Simulation summary

Calculations on ScNiZnAl (F-43m, cubic) with HSE12 (remark: without LO-TO splitting) yield an ω_max(Γ) of 288 cm⁻¹.